First-principles data

Formula  System  Theory  Remark  Favored charge state with the Fermi energy at the 4H-SiC VBM [e]  Stable charge state at the CBM of 4H-SiC [e]
O on C's site near the interface of nitrided SiO2 on the polar faces of 4H-SiC  3.3 Å into 4H-SiC from interface 1, Si face (0001) of 4H-SiC against nitrided SiO2  TASK  one site in one model; shallow levels aren't counted  2  0.00